Formula & Space group & Case & Functional & Density of states within about 0.2 eV of the Fermi energy [states/eV per atom] \\
\hline
Zr4FeGa & P4/mcc, no. 124 & (110) surface plane, 13.7 Å thick film & r2SCAN & 0.925 \\
CaZn3Ga & I4mm, no. 107 & - & PBEsol & 0.407 \\
ZrTiCoPd & - & (110) thin film, thickness ≈ 8 Å, indices referred to the ordered cell & PBEsol & 0.893 \\
Au3Cu2 & C2/m, no. 12 & - & HSE03+SOC & 0.241 \\